B_{Si} in 4H-SiC in No. 186 (polytype 4H, site Si_h, q = -1, carrier scattering excluded, direction-averaged) was studied in PBEsol (partly with r²SCAN force constants) + T-matrix and Boltzmann transport (remark: the same calculation in r2SCAN missed its lab check on dopants that give free carriers; the defect's scattering is probably a little low), where its n_defect for a 10% reduction in κL at 300 K equals 5.3e+19 cm^-3 and its n_defect for a 50% reduction in κL at 300 K equals 9.5e+20 cm^-3.